DFT results

VRhPt<sub>4</sub> (Cmc2<sub>1</sub>)
functional: r2SCAN with spin–orbit coupling
m<sub>L</sub>(Rh) with spins along the a direction: 0.016 μB
V orbital moment for magnetization along the c axis: 0.036 μB
Rh orbital moment for magnetization along the c axis: 0.000 μB